Computed values

chlorine-covered silicon (001)-2×1 surface with its in-plane lattice parameter changed by −1.5%, reaction SiCl2(g) + Cl* → SiCl3* (insertion in a surface bond) at a surface Si atom, A = 2.29 nm² per surface cell by r2SCAN+rVV10 (remark: not checked against measurements) -> adsorption energy prior to reaction, negative for binding -0.28 eV, reaction energy with the separated reactants as the zero of energy, to the product -1.56 eV
α-cristobalite SiO<sub>2</sub>(101) slab terminated by 4.9 single Si–OH groups per nm² of surface, etch step (*O)3SiF + CH3F(g) → (*O)2SiF2 + *OCH3 (CH3F breaking the Si-O back bond), simulation cell of 1.63 nm² by HSE06-D3(BJ)//r2SCAN+rVV10 with a CCSD(T) cluster correction (remark: not checked against measurements) -> pre-reaction adsorption energy (negative = favorable) -0.41 eV, product energy minus the sum of the isolated reactant energies 0.22 eV